Computed values

compound	symmetry	system	functional	remark	result
Mg3Gd2Ni2	Cmmm	(110) surface, 7.6 Å film	HISS	-	calculated band gap 0.0 eV
Si	-	(311)-oriented surface, 6.6 Å slab, dangling bonds saturated with H	PBEsol	-	electron affinity 3.5 eV
Hf3TiIn	Cmcm	(001)-oriented surface, thickness t = 6.5 Å	HSE06	doubtful: it includes the strain energy of another functional's geometry	surface energy 1.8 J/m²
Hf2TaS3Te3	Cm	-	r2SCAN+D3(BJ)	-	energy of formation -1.2 eV per atom
Hf4NbS10	C2/m	Sb substituting for S (site 3 of 5), 1 in 30	HSE06+D3(BJ)	doubtful: the cells may differ in a second way, such as a distortion that only some of them made, so their differences needn't come from the stated change	substitution energy 2.4 eV
MgLi2SiSTe3	Cm	-	LDA	doubtful	hole mass (harmonic mean over directions) 0.696 m_e
CaCuIn2	Cmcm	(010)-oriented surface, thickness t = 16.0 Å	vdW-DF3-opt1	-	density of states within about 0.2 eV of the Fermi level 0.349 states/eV per atom
KLaSiSe4	P21	Va_K^{0} center, 28-atom cell, μi = μi(pure element)	PBEsol	-	defect formation energy 3.4 eV